We ran GGA-PBEsol on a neutral N-on-C antisite in Nb4MoCN4 in P3m1 (40-atom cell, from the pure elements) and found that its formation energy is -1.23 eV.
When the neutral point defect C_Mo in MoSiC2 in No. 160 (28-atom cell, from the pure elements) is calculated with GGA-PBEsol, the formation energy is 2.03 eV.